DFT results

MoO9W2 in Cmmm, no. 65 ((010) in-plane biaxial strain of +3%) was studied in PBEsol, where its unit cell dimension a equals 7.615 Å, its lattice constant b equals 12.65 Å, its c lattice constant equals 3.910 Å, its ρ equals 5.356 g cm⁻³, its mean distance to the closest neighbouring atom equals 1.921 Å and its minimum distance from W to its nearest neighbors equals 1.899 Å.
Within PBE, TmFe6Sb6 in Cmcm is found to have a unit cell dimension a of 8.897 Å, a lattice constant b of 19.00 Å and a c lattice constant of 5.481 Å.
HfTi8 in Amm2 (+1% biaxial strain in the (001) plane) was studied in PBEsol, where its unit cell dimension a equals 2.855 Å, its lattice constant b equals 4.598 Å, its c lattice constant equals 23.52 Å, its ρ equals 6.037 g cm⁻³, its mean distance to the closest neighbouring atom equals 2.683 Å and its minimum distance from Hf to its nearest neighbors equals 2.680 Å.
Co in Fm-3m (+1.5% uniaxial strain along [111]) was studied in PBE, where its unit cell dimension a equals 3.533 Å, its ρ equals 8.877 g cm⁻³, its mean distance to the closest neighbouring atom equals 2.483 Å, its minimum distance from Co to its nearest neighbors equals 2.483 Å, its longest Co bond length in the first coordination shell equals 2.513 Å and its mean strain normal to the load axis equals -0.310 %. As measured, unstrained Co (alpha, fcc, Fm-3m) has a = 3.537 Å. As measured, unstrained Co (α, fcc, Fm-3m) has a density of 8.7 g/cm³ (high-temperature phase).
Within PBE, NiTb4Zn in F-43m, no. 216 is found to have a unit cell dimension a of 13.34 Å.
ordered Cs0.5Rb0.5PbI3 in P4/mmm, no. 123 was studied in PBEsol, where its unit cell dimension a equals 6.257 Å, its c lattice constant equals 12.51 Å, its ρ equals 4.726 g cm⁻³ and its mean distance to the closest neighbouring atom equals 3.384 Å.
CoHf3Hg2Y3 in Amm2, no. 38 (ε_[010] = -1.6%, uniaxial) was studied in PBEsol, where its unit cell dimension a equals 3.492 Å, its lattice constant b equals 14.01 Å, its c lattice constant equals 8.296 Å, its ρ equals 10.33 g cm⁻³, its mean distance to the closest neighbouring atom equals 2.812 Å and its minimum distance from Co to its nearest neighbors equals 2.498 Å.
N6W5Zr in P-31m, no. 162 (ε_[1-100] = +1%, uniaxial) was studied in PBE, where its unit cell dimension a equals 5.032 Å, its c lattice constant equals 5.812 Å, its ρ equals 14.36 g cm⁻³, its mean distance to the closest neighbouring atom equals 2.196 Å, its minimum distance from W to its nearest neighbors equals 2.179 Å and its longest W bond length in the first coordination shell equals 2.231 Å.
Within PBE, ordered InP0.5As0.5 in Cm, no. 8 (ε_[100] = -1%, uniaxial) is found to have a unit cell dimension a of 22.09 Å, a lattice constant b of 4.313 Å, a c lattice constant of 7.426 Å, a ρ of 4.996 g cm⁻³, a mean distance to the closest neighbouring atom of 2.607 Å and a minimum distance from P to its nearest neighbors of 2.575 Å.
CdCoS2Sb2 in Pm, no. 6 was studied in LDA, where its unit cell dimension a equals 5.159 Å, its lattice constant b equals 3.720 Å, its c lattice constant equals 6.206 Å, its ρ equals 6.679 g cm⁻³, its mean distance to the closest neighbouring atom equals 2.390 Å and its β (conventional cell) equals 91.32 deg.
A sheet of Bi3Ge2SbTe8 was studied in PBEsol, where its unit cell dimension a equals 4.272 Å, its lattice constant b equals 7.412 Å, its mean distance to the closest neighbouring atom equals 2.981 Å, its vertical height h between the lowest and highest atoms equals 10.91 Å, its minimum distance from Bi to its nearest neighbors equals 3.023 Å and its longest Bi bond length in the first coordination shell equals 3.244 Å.
Within r2SCAN, SiGa in P63mc (at 2 GPa) is found to have a unit cell dimension a of 3.664 Å, a ρ of 3.948 g cm⁻³, a mean distance to the closest neighbouring atom of 2.350 Å and a mean bond length between the Ga site and its 4 nearest neighbours of 2.407 Å.
N2NbTi in P-6m2, no. 187 (ε_[0001] = +1%, uniaxial) was studied in PBEsol, where its unit cell dimension a equals 2.931 Å, its c lattice constant equals 5.349 Å, its ρ equals 7.045 g cm⁻³, its mean distance to the closest neighbouring atom equals 2.149 Å, its minimum distance from Nb to its nearest neighbors equals 2.172 Å and its longest Nb bond length in the first coordination shell equals 2.172 Å.
GeSc2Se2Te2 in Pmm2, no. 25 ((010) in-plane biaxial strain of +1.5%) was studied in PBE, where its unit cell dimension a equals 5.748 Å, its lattice constant b equals 5.715 Å, its c lattice constant equals 11.70 Å, its ρ equals 4.974 g cm⁻³, its mean distance to the closest neighbouring atom equals 2.766 Å and its minimum distance from Te to its nearest neighbors equals 2.817 Å.
NaLi2Bi3S6 in C2/m was studied in PBE, where its unit cell dimension a equals 6.965 Å, its lattice constant b equals 12.04 Å, its c lattice constant equals 6.907 Å, its ρ equals 5.214 g cm⁻³, its mean distance to the closest neighbouring atom equals 2.776 Å and its β (conventional cell) equals 109.7 deg.
Hf2S5SeTa in Cm, no. 8 was studied in PBE+D3(BJ), where its unit cell dimension a equals 13.21 Å, its lattice constant b equals 3.509 Å, its c lattice constant equals 8.416 Å, its ρ equals 6.880 g cm⁻³, its mean distance to the closest neighbouring atom equals 2.503 Å and its β (conventional cell) equals 106.0 deg.